First-principles data

[binary-encounter-Bethe (BEB) theory on Hartree-Fock orbitals with an ωB97M-V threshold] gaseous Ti(C5Me5), name: (pentamethylcyclopentadienyl)titanium (remark: not checked against measurements; Hartree-Fock's electronic state may differ from DFT's; a ground state's spin is unsure): total ionization cross section at an incident electron energy of 50 eV = 27.1 Å², total ionization cross section at an incident electron energy of 70 eV = 28.2 Å², total ionization cross section at an incident electron energy of 100 eV = 27.2 Å², total ionization cross section at an incident electron energy of 200 eV = 21.3 Å², total ionization cross section at an incident electron energy of 500 eV = 12.5 Å², total ionization cross section at an incident electron energy of 1000 eV = 7.56 Å²
[scalar-relativistic r2SCAN] isolated neutral Cs–W diatomic system, in the lowest electronic state located: highest occupied molecular orbital energy at a separation of 0.9 Å = -4.00 eV, highest occupied molecular orbital energy at a separation of 1 Å = -3.98 eV, highest occupied molecular orbital energy at a separation of 1.1 Å = -3.96 eV, highest occupied molecular orbital energy at a separation of 1.2 Å = -4.26 eV, highest occupied molecular orbital energy at a separation of 1.3 Å = -4.44 eV, highest occupied molecular orbital energy at a separation of 1.4 Å = -4.33 eV
[PBEsol on r2SCAN geometries] WSi2 (space group I4/mmm), dissolved Sn, chemical-potential range limited by precipitation of the pure elements or by vacancies forming spontaneously, without other compounds as competing phases (remark: not checked against measurements; may not be converged with the cell's size; a lower, disordered structure isn't counted; this route is in doubt): activation energy for interstitial diffusion at equilibrium under W-rich conditions, referenced to the most stable site = 9.22 eV, activation energy for interstitial diffusion at equilibrium under Si-rich conditions, referenced to the most stable site = 8.55 eV
[r2SCAN+rVV10 on rev-vdW-DF2 geometries] single Cu atom on freestanding pristine monolayer TaS2 in the 1H phase (remark: this method missed its lab check; noisy, as this method makes the sheet falsely magnetic): binding energy at the global-minimum site with respect to the free atom, positive if bound = 3.24 eV, ΔETS for atom permeation, referenced to the gas-phase atom = 0.04 eV
[DFT (r2SCAN)] W in the core of a Σ7 (0001) twist GB in hexagonal close-packed Ru, solute concentration per unit boundary area: 0.75 nm⁻² (remark: this method missed its lab check): impurity segregation energy at its preferred segregation site, relative to its preferred site in bulk ruthenium (negative if bound) = -0.16 eV
[DFT (r2SCAN)] chlorine on the Al sublattice at the Σ3 (111)[1-10] symmetric tilt grain boundary in NiAl with the CsCl structure, 3.52 solute atoms per nm² (remark: the solute changed the boundary's structure): minimum Cl-Ni internuclear distance = 2.17 Å, minimum Cl-Al internuclear distance = 2.38 Å, chlorine solute charge by Bader partitioning = -0.78 e, increase in normal expansion over the pure, solute-free grain boundary = 0.24 Å
[transition-state theory on rev-vdW-DF2//r2SCAN+rVV10] a-Si3N4 with 4.3 NH2/nm² and 4.3 NH/nm², reaction [C5H7O2]* + Hf(OiPr)4 → OiPr* + [C5H7O2]Hf(OiPr)3 (Hf(OiPr)4 = tetraisopropoxohafnium) at a full inhibitor layer of acetylacetone (enol) (bound by Hacac + NH2* → C5H7O2* + NH3; 3.4 per nm²), less one molecule per cell,, surface cell area 1.16 nm², p = 10 Pa (remark: not checked against measurements; crowded by its periodic images; its edge-sharing tetrahedra may be unusually reactive; one patch of a glass that a learned potential made; the slab has a lower form; with estimated vibrations): base-10 logarithm of the unimolecular rate constant from the adsorbed state in s⁻¹ at 250 °C = -16.3
[optB88-vdW//r2SCAN+rVV10] bare platinum(111), tricarbonyl(trimethylenemethane)ruthenium adsorbed on a full inhibitor layer of bis(dimethylamino)dimethylsilane (bound by SiMe2(NMe2)2 → SiC6H17N2* + ½ H2; 1.2 per nm²), less one molecule per cell,, 1.67 nm² of surface per supercell (remark: not checked against measurements): ΔE_ads for the molecularly adsorbed state (negative = stable) = -3.42 eV